Calculated properties

rev-vdW-DF2 run on reaction Ti(N(CH3)2)3(Cp)* → Ti(N(CH3)2)2(Cp)* + N(CH3)2* on Si-terminated C54-TiSi2(111) precovered with 8.8 Si per nm², surface cell area 1.82 nm² (remark: the surface itself rearranges; the search may have missed a lower arrangement of the layer) finished: d(Ti–N) at the transition state for the bond being cleaved = 3.06 angstrom, absolute value of the transition-state imaginary frequency, frozen slab = 31 cm-1, total net Bader charge of the adsorbed species in the TS geometry = -0.19 e, ZPE difference between transition state and initial state = -0.03 eV